Simulation summary

1. tungsten hemicarbide [P-31m, no. 162], point defect F(i), most stable site, F next to 8 C and 6 W: r²SCAN (remark: rough, from a coarse k-mesh) relaxation volume ΔV_rel 7.3 Å^3
2. [Ba(C2H7O7P2)(H2O)6]⁺ cation in water, dodecahedral, singlet, ligand bound by 2 phosphoryl O, protonated at alcohol O and phosphoryl O ×3; ligand, in any protonation state: 1-hydroxyethane-1,1-diphosphonate: B3LYP-D4/C-PCM with no outer waters O–H bond length for the most positively charged H 0.974 Å, ZPVE 672.3 kJ/mol, number of atoms coordinated to Ba 8
3. second intermediate in the aqueous cleavage of the Zr-O bond of ZrF3-OSi(OH)3 (a cluster model of a silicate of Zr) by F⁻, 3 further explicit waters, etchant at 1 mol/L, a path on which the metal first binds the new group; at this point: with the bond whole and a new group other than water on the metal: B3LYP-D4/C-PCM internuclear distance of the scissile Zr–O bond to the leaving group 2.323 Å
4. (-111) HfF4 surface, reaction Hf(hfac)2* + 2 F* → Hf vacancy + HfF2(hfac)2(g) at a top Hf atom (originally bonded to 6 F), 1.78 nm² cell: rev-vdW-DF2//r²SCAN+rVV10 (remark: not checked against measurements) etch product desorption energy 2.57 eV
5. bare (111)-oriented platinum surface, ordered monolayer of the phosphonic acid C18H39O3P (R-PO(OH)2 → RPO3* + H2, R = octadecyl), 3.75 molecules per nm², 1 per cell: optB88-vdW on rev-vdW-DF2 geometries (remark: not checked against measurements; noisy by about 0.05 eV) work function of the unfunctionalized surface 6.00 eV
6. zirconium disilicide [Cmcm, no. 63], P(i) migration, at rest P takes a site of Si and pushes that atom out, in the fastest direction, along [100], under 1 bar each of PH3 and H2, as if the solution stayed dilute and no compound formed: RPBE + harmonic transition-state theory on rescaled r²SCAN geometries and vibrations (remark: not checked against measurements; one saddle of the network is mostly a move of host atoms, with an assumed prefactor; a lower path may have been missed) log10 permeability in atoms/(m·s) at 100 °C -29.7, log10 permeability in atoms/(m·s) at 400 °C -6.3, log10 permeability in atoms/(m·s) at 800 °C 4.8
7. amorphous Ga-Zn-O with Ga:Zn = 2:1, Zn atom (bonded to 5 O; to 4 O without the defect; 3.34 Å from the defect) at an O vacancy with one H 3.6 Å away (charge -1; as H on metal; the missing O was bonded to 2 Ga and 1 Zn; the metals nearest to the vacant site are Ga at 1.5 Å, Ga at 1.6 Å, Zn at 2.1 Å, Ga at 3.2 Å and Ga at 3.2 Å): LAK on r²SCAN geometries (remark: such values missed their lab check; a learned potential made the glass; metals trap two of the electrons; includes a lasting rearrangement of the glass; the sign means little, as η is near 1) electric quadrupole interaction constant C_Q(⁶⁷Zn) 16.3 MHz
8. bare (0001)-oriented titanium surface, F atom (in C5HF4O2; bonded to C; one of 4 alike) of reacted hexafluoroacetylacetone (enol) (split into C5HF4O2 (on Ti), 2 × F (on Ti) and H (on Ti)), coverage 0.84 per nm²: r²SCAN ΔSCF on r²SCAN+rVV10 geometries (remark: not checked against measurements; other products may be lower) core-level F 1s binding-energy shift (relative to F bonded to C in gaseous Hhfac, a mean over 6 such atoms, after adding the adsorbate-free surface's work function) -1.99 eV, initial-state part of the F 1s shift (relative to F bonded to C in gaseous Hhfac, a mean over 6 such atoms, after adding the adsorbate-free surface's work function) 0.43 eV, final-state (screening) part of the F 1s shift (relative to F bonded to C in gaseous Hhfac, a mean over 6 such atoms, after adding the adsorbate-free surface's work function) -2.42 eV
9. monoclinic HfO2 [P21/c], Mg on Hf's site next to Ti on Hf's site, net spin 0 μB at charge 0 and 1 μB at charge -1, in a metastable form at charge -1: HISS (remark: one charge is never the lowest (negative U); such values missed their lab check) 0 K emission peak width (FWHM) for capture of a CBM electron by the 0 charge state 0.65 eV
10. elementary step ZrHCl3* → ZrCl3* + H* on D0₂₃-type ZrAl3(110) with Al termination: harmonic transition-state theory on rev-vdW-DF2 (remark: this method missed its lab check on barriers) log10 of the rate constant of the forward reaction in s⁻¹ at 200 °C 6.4, log10 of the rate constant of the forward reaction in s⁻¹ at 300 °C 7.7, log10 of the rate constant of the forward reaction in s⁻¹ at 400 °C 8.6, log₁₀(k_−1/s⁻¹), reverse step, per site with θ = 1 for each reacting adsorbate, T = 300 °C 11.6
11. amorphous Ga-Zn-O with Ga:Zn = 5:1, O atom (of a hydroxyl; neighbours Ga at 2.06 Å (which has 6 O), Zn at 2.07 Å (4 O), Ga at 2.25 Å (5 O); H at 0.971 Å; 0.97 Å from the defect) at interstitial H (charge +1; as a hydroxyl; nearest metals Ga at 2.3 Å, Zn at 2.3 Å, Ga at 2.6 Å, Ga at 2.7 Å and Ga at 2.8 Å), 1 eV broadening, energy scale calibrated to ZnO's measured peak: LAK with a full core hole on r²SCAN geometries (remark: such values missed their lab check; a learned potential made the glass; includes a lasting rearrangement of the glass) X-ray absorption onset E_onset at the O K edge (0.25 Mb criterion) 533.43 eV, center of gravity of the O K-edge absorption from 528 to 548 eV 539.28 eV, energy of the 1st of 2 peaks in the oxygen K-edge X-ray absorption spectrum 535.6 eV, energy position of oxygen K-edge XANES peak 2 of 2 540.3 eV
12. α-In2Se3-type monolayer of AlGaSe2Te with Se-Al-Te-Ga-Se stacking from the bottom, the polar form is the one with its fourfold metal below, in the reversed form with its fourfold metal above, on the polar form's lattice: LDA (remark: not checked against measurements; the gap closes away from the polar form, so it's sensitive to the k-mesh; the polar form is unstable) energy measured from that of the polar configuration -367.20 meV per 5-atom cell
13. amorphous In-Ga-Zn oxide (In:Ga:Zn = 2:1:2), Ga atom (neighbours O at 1.81, 1.82 and 1.93 Å; H at 1.60 Å; nearest metal Ga at 3.05 Å; 1.6 Å from the defect) at an O vacancy holding one H (charge +1; as H on metal; the missing O was bonded to 1 In, 1 Ga and 1 Zn; nearest metals Ga at 1.7 Å, In at 2.3 Å, Zn at 2.4 Å, In at 3.3 Å and Zn at 3.3 Å): r²SCAN (remark: not checked against measurements; a learned potential made the glass; without the cell's charged background, about 0.2 eV higher per unit of positive charge; with the core hole its sign may differ) Ga 1s binding energy shift without final-state effects, relative to the Ga average in the defect-free film 0.50 eV, initial-state Ga 1s core-level shift (CLS) from the same atom's binding energy in the pristine structure 0.45 eV
14. a Ga dangling bond (backed by three N) near the interface of SiO2 on the polar faces of Al0.25Ga0.75N, 0.6 Å into the Al0.25Ga0.75N from interface 1, the metal face, (0001), of Al0.25Ga0.75N against SiO2, total charge 0, reaction: among the atoms of Ga• + H2S, a step that breaks Ga-O and S-H and forms Al-S, Ga-O and O-H: RPBE (remark: one path at one site in one model; not checked against measurements) initial-state energy, EIS, with the lone neutral dangling bond and H2S in the gas phase as the energy zero 1.03 eV, formation energy of the final state from the neutral dangling bond and gas-phase H2S 0.70 eV
15. monoclinic zirconium(IV) oxide [P2_1/c, no. 14], Sc(Zr)-Nb(Zr) associate, charge -1, spin 1/2, about C1 symmetry, nucleus: Nb with 7 O at 1.96 to 2.31 Å, part of the defect and with the most spin: DD-PBE0 on HSE06 geometries (remark: transition-metal guests' couplings missed their lab check; the orbital term is left out, and may be large) axial part (A∥ − A_iso)/2 of the niobium-93 hyperfine tensor 109 MHz
16. β-phase Si3N4(0001) with F and NH densities of 6.0 and 6.0 per nm², surface F atom (bonded to Si, and to Hf of the adsorbate; 0.1 Å below the adsorbate-free surface's top heavy atom) beside intact adsorbed HfF4, coverage 0.67 per nm²: HSE06 ΔSCF on r²SCAN+rVV10 geometries (remark: its lab check passed, but had no case like this) F 1s core ionization energy (relative to the vacuum level of the surface with no adsorbate, calibrated using one experimental peak) 692.80 eV
17. amorphous In-Ga oxide (In:Ga = 2:1), O atom (neighbours Ga at 2.00 Å (which has 5 O), In at 2.09 Å (5 O), In at 2.16 Å (6 O), In at 2.44 Å (7 O)), defect-free, quenched sample 2, 1 eV broadening, energy scale calibrated to ZnO's measured peak: LAK with a full core hole on r²SCAN geometries (remark: such values missed their lab check; a learned potential made the glass) X-ray absorption onset E_onset at the O K edge (0.25 Mb criterion) 531.60 eV, center of gravity of the O K-edge absorption from 528 to 548 eV 538.64 eV, energy of the 1st of 3 peaks in the oxygen K-edge X-ray absorption spectrum 533.8 eV, energy position of oxygen K-edge XANES peak 2 of 3 539.8 eV, E_peak (O K-edge absorption, peak 3 of 3) 545.3 eV
18. reaction Co(CH2CHCH2)(CO)3* → Co(CH2CHCH2)(CO)2* + CO* on the Co/Si termination of CoSi(100) precovered by Cl at 6.4 per nm², 1.56 nm² cell: rev-vdW-DF2 (remark: this method missed its lab check on clean surfaces' barriers; the surface itself rearranges; the layer rearranges into a higher form than its reference, and a lower one may exist; the barrier may be too high, as the path starts above the reactants' lowest state; the saddle has no imaginary mode on a rigid slab) activation barrier relative to the adsorbed reactant 1.05 eV
19. amorphous multicomponent oxide with In, Ga and Zn cations in a mole ratio of 4:1:1, O atom (bonded to 2 In and 1 Ga at 1.82 to 2.14 Å), defect-free, quenched sample 5: r²SCAN with semicore states (remark: such values missed their lab check; a learned potential made the glass; the sign means little, as η is near 1) ¹⁷O quadrupolar coupling constant C_Q -4.73 MHz
20. wurtzite gallium mononitride [P6_3mc, no. 186], Zn(Ga)-Cd(Ga) associate, net spin 2 μB at charge 0 and 1 μB at charge -1: DD-r²SCAN E(−/0) - E_VBM 0.59 eV, E_CBM - E(−/0) 3.10 eV
21. gas-phase protolysis Ni(tmeda)Cl2 + CH3CH(CH3)OH → Ni(CH3CH(CH3)O)(tmeda)Cl + HCl, tmeda: tetramethylethylenediamine: collision-limit rate theory on ωB97M-V//ωB97X-D3(BJ) (remark: this method missed its lab check on rates; no saddle was found, and the real rate may be far lower) common logarithm of an upper bound on the second-order rate coefficient in cm³ molecule⁻¹ s⁻¹ at 100 °C in the infinite-pressure limit -24.8, common logarithm of an upper bound on the second-order rate coefficient in cm³ molecule⁻¹ s⁻¹ at 200 °C in the infinite-pressure limit -22.0, common logarithm of an upper bound on the second-order rate coefficient in cm³ molecule⁻¹ s⁻¹ at 300 °C in the infinite-pressure limit -20.2, common logarithm of an upper bound on the second-order rate coefficient in cm³ molecule⁻¹ s⁻¹ at 400 °C in the infinite-pressure limit -18.9
22. ruthenium interstitial in amorphous ZrSiO4, charge -1, Fermi level at mid-gap, mean over cells' lowest sites: r²SCAN+rVV10 on r²SCAN geometries (remark: not checked against measurements; a learned potential made the glass) solution energy with respect to elemental bulk Ru 4.58 eV, E_sol vs. isolated Ru atom -2.09 eV
23. α-cristobalite SiO2(101) with 4.9 NH2 per nm², etch step (*O)3Si(OH) + H2O(g) + H2O(g) → (*O)2Si(OH)2 + *OH + H2O(g) (H2O breaking the Si-O back bond, with a second H2O as the proton's relay), 1.63 nm² cell: HSE06-D3(BJ)//r²SCAN+rVV10 with a CCSD(T) cluster correction (remark: not checked against measurements; the surface is metastable, as it has a lower form) simultaneous adsorption energy of both reactant molecules (below zero when bound) -1.09 eV, E_rxn (non-interacting products minus non-interacting reactants) 0.61 eV, relative energy of the adsorbed product state (separated reactants = 0) 0.27 eV
24. amorphous multicomponent oxide with In, Ga and Zn cations in a mole ratio of 1:1:2, O atom (bonded to 4 Zn; 3.16 Å from the defect) at interstitial H (charge -1; as a hydroxyl; nearest metals Zn at 2.4 Å, In at 2.6 Å, In at 2.7 Å, Ga at 2.9 Å and Zn at 2.9 Å): LAK on r²SCAN geometries (remark: such values missed their lab check; a learned potential made the glass; it may ionize in a larger cell; metals trap two of the electrons, and in HSE06 such forms are almost never as stable as charge +1; includes a lasting rearrangement of the glass) ¹⁷O quadrupolar coupling constant C_Q -2.68 MHz